First-principles data

B3LYP-D4/C-PCM with no outer waters gives aqueous [Ru(C2H4NO2)2(OH)(H2O)] (octahedral, doublet, ligand bound by 2 amine N and 2 carboxyl O; ligand, in any protonation state: glycinate) a min. Ru–O bond length (ligand carboxyl O) of 2.010 angstrom, a d_max(Ru–O_carboxyl) of 2.067 angstrom, a d_min(Ru–Namine) of 2.113 angstrom, a longest bond length from Ru to the ligand's amine N of 2.118 angstrom, a Ru–O distance to the hydroxido ligand of 1.969 angstrom and a distance between ruthenium and the coordinated water oxygen of 2.124 angstrom.